DFT results

slab of Si(110) whose top-layer atoms are each capped with one H, etch step (*Si)(*SiH)SiCl2 + HCl(g) → (*SiH)SiCl3 + *SiH (HCl breaking the Si-Si back bond; once the site has reacted with 1 HCl), in-plane cell area of 1.25 nm² by transition-state theory on r2SCAN+rVV10 (remark: this method missed its lab check on barriers) => log10 of the rate of passage through the TS in s⁻¹ per free site from the gas-phase reactant at 1 Torr and 25 °C -20.8, log10 of the rate of passage through the TS in s⁻¹ per free site from the gas-phase reactant at 1 Torr and 250 °C -10.6, log10 of the rate of passage through the TS in s⁻¹ per free site from the gas-phase reactant at 1 Torr and 600 °C -5.1, log₁₀[k(25 °C)/s⁻¹] for reaction from the adsorbed complex -15.5, log₁₀[k(250 °C)/s⁻¹] for reaction from the adsorbed complex -3.8
monolayer MoS2, with one top S in 16 missing, etch step HBr(g) → Br (on 1 Mo) + H (on 2 Mo) (HBr splitting its H-Br bond, starting over Mo and S), cell area 1.40 nm² by transition-state theory on rev-vdW-DF2//r2SCAN+rVV10 (remark: not checked against measurements) => lg(r/s⁻¹) per free surface site at 25 °C, starting from the gas at a pressure of 1 Torr 0.3, lg(r/s⁻¹) per free surface site at 250 °C, starting from the gas at a pressure of 1 Torr 1.5, lg(r/s⁻¹) per free surface site at 600 °C, starting from the gas at a pressure of 1 Torr 2.4, log10 of the rate coefficient in s⁻¹ for crossing the activation barrier from the adsorbed state, 25 °C 5.8, log10 of the rate coefficient in s⁻¹ for crossing the activation barrier from the adsorbed state, 250 °C 8.7, log10 of the rate coefficient in s⁻¹ for crossing the activation barrier from the adsorbed state, 600 °C 10.2
hydroxylated α-cristobalite SiO$_{2}$(101) with 4.9 single silanols per nm², etch step (*O)2SiF2 + H(g) → (*O)SiHF2 + *O• (H• breaking the Si-O back bond, from the Si side; once the site has reacted with 1 HF), cell area 1.63 nm² by transition-state theory on r2SCAN+rVV10 (remark: this method missed its lab check on barriers; semilocal DFT tends to lower or remove radicals' barriers) => lg(r/s⁻¹) per free surface site at 25 °C, starting from the gas at a pressure of 1 Torr -32.7, lg(r/s⁻¹) per free surface site at 250 °C, starting from the gas at a pressure of 1 Torr -16.4, lg(r/s⁻¹) per free surface site at 600 °C, starting from the gas at a pressure of 1 Torr -7.8
GaP(001)-2×2:H, reaction Al(CH3)3(g) + H* → Al(CH3)2* + CH4(g) (exchange with a surface group; the molecule's C atom bonds to the surface group's H atom, and the rest of the molecule stays on the surface) at a surface P atom, one hydrogen atom per dimer, 1.18 nm² surface cell by transition-state theory on r2SCAN+rVV10 (remark: not checked against measurements) => log rate (base 10, s⁻¹ per free site) with the gas at 1 Torr as the initial state, at 400 °C 1.3, log rate (base 10, s⁻¹ per free site) with the gas at 1 Torr as the initial state, at 550 °C 1.1, log rate (base 10, s⁻¹ per free site) with the gas at 1 Torr as the initial state, at 700 °C 1.0, lg(k/s⁻¹), adsorbed state → TS, at 400 °C 6.6, lg(k/s⁻¹), adsorbed state → TS, at 550 °C 7.6, lg(k/s⁻¹), adsorbed state → TS, at 700 °C 8.4
β-Si$_{3}$N$_{4}$(0001) with NH$_{2}$ and NH coverages of 6.0 and 6.0 nm⁻², etch step (*N)2(*NH)SiF + NH3(g) → (*N)2SiF(NH2)···*NH2 (NH3 adding across the Si-N back bond (to *NH)), in-plane cell area of 1.50 nm² by transition-state theory on r2SCAN+rVV10 (remark: this method missed its lab check on barriers; a higher saddle may lie on the way) => log10 of the rate of passage through the TS in s⁻¹ per free site from the gas-phase reactant at 1 Torr and 25 °C -29.7, log10 of the rate of passage through the TS in s⁻¹ per free site from the gas-phase reactant at 1 Torr and 250 °C -16.1, log10 of the rate of passage through the TS in s⁻¹ per free site from the gas-phase reactant at 1 Torr and 600 °C -8.7, log₁₀[k(25 °C)/s⁻¹] for reaction from the adsorbed complex -25.6, log₁₀[k(250 °C)/s⁻¹] for reaction from the adsorbed complex -10.1, log₁₀[k(600 °C)/s⁻¹] for reaction from the adsorbed complex -1.8
hydrogen-passivated germanium (110) surface outside the reaction site, reaction Si2H6(g) → SiH3* + SiH3* (dissociative adsorption) at two bonded surface atoms (bare Ge and bare Ge), surface supercell of 1.36 nm² by transition-state theory on rev-vdW-DF2//r2SCAN+rVV10 (remark: r2SCAN+rVV10 missed its lab check on barriers) => log rate (base 10, s⁻¹ per free site) with the gas at 1 Torr as the initial state, at 300 °C -4.0, log rate (base 10, s⁻¹ per free site) with the gas at 1 Torr as the initial state, at 400 °C -3.2, log rate (base 10, s⁻¹ per free site) with the gas at 1 Torr as the initial state, at 500 °C -2.6, lg(k/s⁻¹), adsorbed state → TS, at 300 °C 3.8, lg(k/s⁻¹), adsorbed state → TS, at 400 °C 4.9, lg(k/s⁻¹), adsorbed state → TS, at 500 °C 5.8
clean m-HfO$_{2}$(001), etch step *HfCl + HCl(g) → *HfCl-Cl + H (on 1 O) (HCl splitting its H-Cl bond; once the site has reacted with 1 HCl), cell area 1.06 nm² by transition-state theory on r2SCAN+rVV10 (remark: not checked against measurements; the surface is metastable, as it has a lower form) => lg(r/s⁻¹) per free surface site at 250 °C, starting from the gas at a pressure of 1 Torr 4.8, lg(r/s⁻¹) per free surface site at 600 °C, starting from the gas at a pressure of 1 Torr 3.9
2×1-reconstructed Si$_{0.5}$Ge$_{0.5}$(100) surface, one H per dimer atom, etch step (*Ge)2(*SiH)GeF + HF(g) → (*Ge)2GeF2 + *SiH2 (HF breaking the Ge-Si dimer bond), cell area 1.22 nm² by transition-state theory on rev-vdW-DF2//r2SCAN+rVV10 (remark: r2SCAN+rVV10 missed its lab check on barriers; one random arrangement of the alloy) => lg(r/s⁻¹) per free surface site at 25 °C, starting from the gas at a pressure of 1 Torr -12.9, lg(r/s⁻¹) per free surface site at 250 °C, starting from the gas at a pressure of 1 Torr -6.0, lg(r/s⁻¹) per free surface site at 600 °C, starting from the gas at a pressure of 1 Torr -2.2, log10 of the rate coefficient in s⁻¹ for crossing the activation barrier from the adsorbed state, 25 °C -9.7, log10 of the rate coefficient in s⁻¹ for crossing the activation barrier from the adsorbed state, 250 °C -0.1, log10 of the rate coefficient in s⁻¹ for crossing the activation barrier from the adsorbed state, 600 °C 5.1
bare (101) surface of anatase TiO$_{2}$, etch step SOCl2(g) → Cl (on 1 Ti) + SOCl (on 1 O and 1 Ti) (SOCl2 breaking its S-Cl bond), in-plane cell area of 1.16 nm² by transition-state theory on r2SCAN+rVV10 (remark: not checked against measurements) => log10 of the rate of passage through the TS in s⁻¹ per free site from the gas-phase reactant at 1 Torr and 250 °C 3.4, log10 of the rate of passage through the TS in s⁻¹ per free site from the gas-phase reactant at 1 Torr and 600 °C 2.3, log₁₀[k(25 °C)/s⁻¹] for reaction from the adsorbed complex 4.8, log₁₀[k(250 °C)/s⁻¹] for reaction from the adsorbed complex 7.9, log₁₀[k(600 °C)/s⁻¹] for reaction from the adsorbed complex 9.6
H-terminated 4H-SiC(000$\bar{1}$) (one H per surface C atom), etch step (*Si)3CH + H2O(g) → (*Si)3C(OH) + H2(g) (H2O replacing H), in-plane cell area of 0.98 nm² by transition-state theory on rev-vdW-DF2//r2SCAN+rVV10 (remark: r2SCAN+rVV10 missed its lab check on barriers; a lower path may exist; on the hexagonally stacked one of this polytype's two terraces) => log10 of the rate of passage through the TS in s⁻¹ per free site from the gas-phase reactant at 1 Torr and 25 °C -63.3, log10 of the rate of passage through the TS in s⁻¹ per free site from the gas-phase reactant at 1 Torr and 250 °C -34.9, log10 of the rate of passage through the TS in s⁻¹ per free site from the gas-phase reactant at 1 Torr and 600 °C -19.6, log₁₀[k(25 °C)/s⁻¹] for reaction from the adsorbed complex -57.1
bare Al$_{0.5}$Ga$_{0.5}$As(110), reaction AsH3(g) → AsH2* + H* (dissociative adsorption; AsH2 goes to the Ga atom and H to the As atom) at two bonded surface atoms (bare Ga and bare As), surface supercell of 1.36 nm² by transition-state theory on ωB97M-V//r2SCAN+rVV10 (remark: r2SCAN+rVV10 missed its lab check on barriers; one random arrangement of the alloy) => log rate (base 10, s⁻¹ per free site) with the gas at 1 Torr as the initial state, at 400 °C -4.0, log rate (base 10, s⁻¹ per free site) with the gas at 1 Torr as the initial state, at 550 °C -2.8, log rate (base 10, s⁻¹ per free site) with the gas at 1 Torr as the initial state, at 700 °C -1.8, lg(k/s⁻¹), adsorbed state → TS, at 400 °C 1.6, lg(k/s⁻¹), adsorbed state → TS, at 550 °C 3.6, lg(k/s⁻¹), adsorbed state → TS, at 700 °C 5.0
bare monoclinic WO3(001), ligand transfer O* + SF4 → O-SF3* + F*, which hands F to a top W atom (originally bonded to 5 O), 1.08 nm² cell by transition-state theory on HSE06-D3(BJ)//r2SCAN+rVV10 (remark: not checked against measurements; a higher saddle may lie on the way; a lower path may exist) => lg(r/s⁻¹) per free surface site at 150 °C, starting from the gas at a pressure of 1 Torr -11.5, lg(r/s⁻¹) per free surface site at 250 °C, starting from the gas at a pressure of 1 Torr -9.3, lg(r/s⁻¹) per free surface site at 350 °C, starting from the gas at a pressure of 1 Torr -7.7, log10 of the rate coefficient in s⁻¹ for crossing the activation barrier from the adsorbed state, 150 °C -6.7, log10 of the rate coefficient in s⁻¹ for crossing the activation barrier from the adsorbed state, 250 °C -3.1, log10 of the rate coefficient in s⁻¹ for crossing the activation barrier from the adsorbed state, 350 °C -0.6
AlN(0001), with OH on three in four of the top Al atoms and H2O on the rest, etch step *Al + *OH + HF(g) → *Al-F + H2O(g) (HF turning OH into H2O), 1.00 nm² cell by transition-state theory on RPBE//r2SCAN+rVV10 (remark: not checked against measurements; the polar slab has an unscreened field; the surface is metastable, as it has a lower form) => lg(r/s⁻¹) per free surface site at 250 °C, starting from the gas at a pressure of 1 Torr -1.4, lg(r/s⁻¹) per free surface site at 600 °C, starting from the gas at a pressure of 1 Torr -0.3
clean Si0.75Ge0.25(001)-2×1, reaction PH3(g) → PH2* + H* (dissociative adsorption) at the two atoms of one dimer (bare Si and bare Si), 2.41 nm² cell by transition-state theory on RPBE//r2SCAN+rVV10 (remark: r2SCAN+rVV10 missed its lab check on barriers; one random arrangement of the alloy) => log rate (base 10, s⁻¹ per free site) with the gas at 1 Torr as the initial state, at 400 °C 1.8, log rate (base 10, s⁻¹ per free site) with the gas at 1 Torr as the initial state, at 600 °C 1.9, log rate (base 10, s⁻¹ per free site) with the gas at 1 Torr as the initial state, at 800 °C 2.1, log rate (base 10, s⁻¹ per free site) with the gas at 1 Torr as the initial state, at 1000 °C 2.2, lg(k/s⁻¹), adsorbed state → TS, at 400 °C 7.1, lg(k/s⁻¹), adsorbed state → TS, at 600 °C 8.4
otherwise H-covered GaN(0001), reaction H2(g) + CH3* → H* + CH4(g) (exchange with a surface group; the molecule's H atom bonds to the surface group's C atom, and the rest of the molecule stays on the surface) at a surface Ga atom, H on three top atoms in four, a neighbouring Ga bears H, 1.05 nm² cell by transition-state theory on HSE06-D3(BJ)//r2SCAN+rVV10 (remark: not checked against measurements) => log rate (base 10, s⁻¹ per free site) with the gas at 1 Torr as the initial state, at 700 °C -0.7, log rate (base 10, s⁻¹ per free site) with the gas at 1 Torr as the initial state, at 900 °C -0.1, log rate (base 10, s⁻¹ per free site) with the gas at 1 Torr as the initial state, at 1100 °C 0.4
fluorinated α-Al$_{2}$O$_{3}$(0001) with 15.3 F/nm², ligand transfer F* + GeCl4 → Cl* + GeFCl3, which hands Cl to a top Al atom (originally bonded to 3 O and 3 F), cell area 1.37 nm² by transition-state theory on ωB97M-V//r2SCAN+rVV10 (remark: r2SCAN+rVV10 missed its lab check on barriers; a lower path may exist; a surface atom is also pulled from its site) => lg(r/s⁻¹) per free surface site at 150 °C, starting from the gas at a pressure of 1 Torr -35.4, lg(r/s⁻¹) per free surface site at 250 °C, starting from the gas at a pressure of 1 Torr -28.3, lg(r/s⁻¹) per free surface site at 350 °C, starting from the gas at a pressure of 1 Torr -23.4, log10 of the rate coefficient in s⁻¹ for crossing the activation barrier from the adsorbed state, 150 °C -27.6, log10 of the rate coefficient in s⁻¹ for crossing the activation barrier from the adsorbed state, 250 °C -19.9, log10 of the rate coefficient in s⁻¹ for crossing the activation barrier from the adsorbed state, 350 °C -14.7